Q: What does PET-MAD (a learned potential) give for a Σ11(113) grain boundary in Cu with S in hole 1, in a 6-fold cell?
A: The segregation energy normalised per defect is 0.529 eV and the grain boundary excess volume is 0.308 Å.